DFT results

1. methylated amorphous SiO$_2$ with 2.8 × 10¹⁴ Si-CH$_3$/cm² and 1.4 × 10¹⁴ OH/cm² (SiOCH model), reaction O-H* + SiH3(nBu) → O-SiH2(nBu)* + H2 (SiH3(nBu) = butylsilane), 1.45 nm² surface unit cell, gas-phase pressure of 10 Pa: transition-state theory on r2SCAN+rVV10 (remark: not checked against measurements; one patch of a glass that a learned potential made; the slab may have a lower form) log10(A$_{des}$ / s⁻¹) for the gaseous product at 250 °C 12.5, base-10 logarithm of the product desorption rate constant in s⁻¹ at 250 °C 13.0